IrSi [Pnma], Re migration by the vacancy mechanism, on Ir's site, paired with a vacancy of Ir, axes b < a < c
functional: DFT (r2SCAN)
q_Bader(Re) at the transition state: -0.85 e
magnetic moment of Re at the transition state: 0 Bohr magnetons
transition-state relaxation volume: 1.6 Å3
shortest Re–Si separation in the transition-state geometry: 2.25 angstrom
shortest Re–Ir separation in the transition-state geometry: 2.80 angstrom

gaseous Li(allyl), name: (allyl)lithium
functional: G0W0@ωB97X-D3(BJ)//ωB97X-D3(BJ)
remark: not checked against measurements
IE of occupied level 8, numbered from the top with degenerate levels merged: 20.7 eV
IE of occupied level 9, numbered from the top with degenerate levels merged: 24.3 eV

water-induced In–Sb bond scission in aqueous In(OH)2(H2O)-SbH2 (a molecular model of InSb), 3 further explicit waters, in pure water, hydrolysis
functional: PBE0-D3(BJ)/SMD//B3LYP-D4
remark: this method missed its lab check; B3LYP-D4 and ωB97M-V disagree, so the saddle may be misplaced; the metal has fewer neighbors than in many solids, so may react far more easily than its film; the metal may hold too few waters; ωB97M-V's barriers on metals are below measured ones
log10 of the per-bond transition state theory rate in s⁻¹ at 25 °C in pure H2O: -10.6

a shorted capacitor of wurtzite Al0.67Sc0.33N (0001) between Si-ended CoSi2(111) electrodes, 8 cation planes thick, ordered alloy with zigzag chains of the rarer cation, fluorite-type CoSi2 strained to fit the film, abrupt single-domain model, polarized from bottom to top, with one N vacancy in the outermost layer at the top interface, one per 83 Å², neutral cell
functional: RPBE on r2SCAN+rVV10 geometries
remark: not checked against measurements; an electrode reconstructed
uncorrected energy cost of creating a vacancy, taking N2 at 0 K as the reference state: 2.85 eV

reactant complex of the gas-phase oxidative addition Rh(C2H4)2(acac) + HF → RhH(C2H4)2(acac)F, singlet; acac: acetylacetonate
functional: ωB97X-D3(BJ)
relative entropy at 298 K and 1 bar (vs. separated reactants): -126.3 J/(mol K)
length of the additional O-H bond between the two reactants: 1.58 angstrom
O–H Mayer BO (additional inter-reactant bond): 0.12
net Hirshfeld charge on the first reactant moiety: 0.14 e

interstitial C atom close to the interface between SiO2 and 4H-SiC(11-20), 0.7 Å into the 4H-SiC from interface 2, bonded to 1 C + 3 Si at charge +2, bonded to 1 C + 3 Si at charge -2
functional: hybrid DFT (HSE06)
remark: one site in one model; the defect moves or rebonds away from this site; this method missed its lab check
Fermi contact term of the C-13 hyperfine interaction on the highest-spin-density atom, charge state -1: 115.2 MHz

Mg/Ti co-substituted wurtzite AlN with cation-site fractions of 16.7% Mg and 16.7% Ti, (0001) film at +1% biaxial strain, one quasi-random Al32Mg8Ti8N48 cell, uniform polarization reversal through the layered hexagonal structure
functional: DFT (PBEsol)
remark: not checked against measurements
ferroelectric switching barrier: 154.9 meV per formula unit
energy of the switched state relative to the initial state, with the dopant sites unchanged: -1.7 meV per formula unit
Ps along c (ΔP/2): 117.2 μC/cm²

HfZrO4 [Cmmm], Ga on Hf's site
functional: DD-RSH-CAM
remark: the carriers may be the host's own; a charge may not be stable; this method missed its lab check
(-/3-) level's depth below the conduction band minimum: 0.48 eV

(V, Li) co-doped rutile TiO2 with 3 V and 1 Li on Ti sites in 16 formula units, lowest arrangement found, stress-free, space group P1, the ideal rutile cell's axes a ≤ b
functional: PBEsol on r2SCAN+rVV10 geometries
remark: this method missed its lab check
electronic dielectric constant along a: 7.14
b-axis optical permittivity: 7.14
high-frequency relative permittivity parallel to the c axis: 8.24

substitutional S on the Si sublattice at the (211) twin boundary in C11b MoSi2, substituting for Si 1.2 Å from the boundary plane, one solute atom per 0.85 nm²
functional: DFT (r2SCAN)
remark: not checked against measurements
solute segregation energy, referenced to a substitutional site in bulk MoSi2 (negative values favour segregation): -1.05 eV

non-crystalline In–Ga–Zn oxide with [In]:[Ga]:[Zn] = 10:1:1, O atom (bonded to 4 In; 2.63 Å from the defect) at two interstitial H from a split H2 (charge 0; as one H on metal and a hydroxyl; the metals nearest to either H are In at 1.9 Å, In at 2.0 Å, In at 2.5 Å, In at 2.6 Å and In at 2.7 Å)
functional: LAK on r2SCAN geometries
remark: such values missed their lab check; a learned potential made the glass
¹⁷O quadrupole coupling C_Q (eQV_zz/h): 2.55 MHz

surface-fluorinated rutile-type SnO2(110) with an areal F density of 9.3 nm⁻², reaction Sn(PMe3)* + 4 F* → Sn vacancy + SnF4(PMe3)(g) at a top Sn atom (originally bonded to 5 O and 1 F), 1.29 nm² cell
functional: HSE06-D3(BJ)//r2SCAN+rVV10
remark: not checked against measurements; a state may be metastable; sensitive to the slab's thickness
desorption energy of the etching product: 4.71 eV

rock salt Al0.67Sc0.33N with P on 4.17% of the anion sites, stress-free, one quasi-random Al32Sc16P2N46 cell
functional: r2SCAN+rVV10
average AIM (Bader) charge of Al: 2.51 e
average AIM (Bader) charge of Sc: 1.89 e
average AIM (Bader) charge of N: -2.31 e
average AIM (Bader) charge of P: -2.31 e

rupture of the Si–Si bond in SiH(SiH3)F-SiH3 (a cluster representing silicon) by hydrolysis in aqueous medium with H3PO4 as promoter, 3 further explicit waters, etchant at 1 mol/L, associative path
functional: ωB97M-V/SMD//B3LYP-D4
remark: this method missed its lab check
E_elec(RC) rel. to isolated reactants: -46.2 kJ/mol
ΔE_elec of TS1 (Si–O formation, H transfer) vs. separated reactants: 21.4 kJ/mol
ΔEel (separated reactants → INT1 adduct): 14.4 kJ/mol
Eel(TS2, Si–Si breaking) − Eel(separated reactants): 52.6 kJ/mol
electronic energy of the second intermediate (bond cleaved, new group on the central atom) relative to the separated reactants: 46.3 kJ/mol
E_rel of TS3 (3 H transfers, electronic energy, zero at isolated reactants): 62.5 kJ/mol

amorphous gallium-zinc oxide (1:5 Ga:Zn), Zn atom (bonded to 4 O at 1.99 to 2.14 Å), defect-free, quenched sample 5
functional: HSE06 on r2SCAN geometries
remark: such values missed their lab check; a learned potential made the glass
⁶⁷Zn NQCC (C_Q): 19.8 MHz

F/NiSi(010) (coverage 28.3 atoms nm⁻², clean starting surface, Pnma cell with b shortest), 1.13 nm² cell
functional: r2SCAN+rVV10
remark: a rebuilt layer, which a real surface needn't reach; from a provisional projection; the starting surface has a lower form
mean ICOHP of the intact Si–Ni back bonds before modification, for surface Si bonded to 3 F of the added atoms: -1.87 eV
bond-averaged ICOHP for intact back bonds from surface Si with 3 added F to neighboring Ni, after modification: -1.87 eV